HSE06 gives 1T-SnSe2 (monolayer, free-standing), defect: Sb adatom (remark: such sites, shapes and spins missed their lab check) a vertical height of Sb above the outermost atomic layer of the monolayer, charge state +1 of 0.69 Å, a Bader charge of Sb for the defect in charge state +1 of 0.78 e, a total magnetic moment (spin only) in charge state -1 of 0.0 μB, a nearest-neighbor Sb–Se distance in charge state -1 of 2.55 Å, a vertical height of Sb above the outermost atomic layer of the monolayer, charge state -1 of 1.54 Å and a Bader charge of Sb for the defect in charge state -1 of 0.82 e.